Within DFT-PBEsol, a (111) film of Fe3Ge (about 8 Å thick, with Ni for the outermost Fe) is found to have a magnetic moment of 0.91 Bohr magnetons per atom. Li2Ga2TaVS8 [C2/m] was studied in DFT-PBE, where its magnetic moment equals 0.14 Bohr magnetons per atom. A (001)-oriented slab of NiFe (approximately 9 Å in thickness, {10-10}-oriented in the parent hexagonal frame, ruthenium in place of the outermost iron) was studied in DFT-PBEsol, where its magnetic moment equals 1.16 Bohr magnetons per atom. A (110)-oriented slab of CoFe (≈12 Å thick, Fe → Ti substitution at the outermost Fe sites) was studied in DFT-PBE, where its magnetic moment equals 1.51 Bohr magnetons per atom. Within DFT-r2SCAN, the (10-11) surface of PdNi4 [R-3m] (4.5 Å film) is found to have a magnetic moment of 0.72 Bohr magnetons per atom. A (110) slab of NbFeZn2 [P4/mmm, tetragonal] (3.9 Å thick film) was studied in DFT-PBE, where its magnetic moment equals 0.57 Bohr magnetons per atom. A (11-20) slab of alpha-sodium ferrite [R-3m, rhombohedral] (9.2 Å thick film) was studied in DFT-r2SCAN (remark: not the ground state), where its magnetic moment equals 1.08 Bohr magnetons per atom. A (100) slab of Li2VAlO4 [Pmmn, orthorhombic] (8.1 Å thick film) was studied in r2SCAN+D3(BJ), where its magnetic moment equals 0.25 Bohr magnetons per atom. A (010) slab of MnCoP [Pnma, orthorhombic] (5.1 Å thick film) was studied in DFT (LDA), where its magnetic moment equals 0.99 Bohr magnetons per atom. Within HSEsol, a free-standing 2D crystal of NiPO3 [C2/m, monoclinic] (2 monolayers) (remark: not the ground state) is found to have a magnetic moment of 0.40 Bohr magnetons per atom. Within rVV10, TiAuCu2 [P4/mmm, tetragonal] is found to have a magnetic moment of 0.13 Bohr magnetons per atom. The (100) surface of Mn2AlB2 MAB phase [Cmmm] (5.7 Å film) was studied in DFT-PBEsol, where its magnetic moment equals 0.52 Bohr magnetons per atom.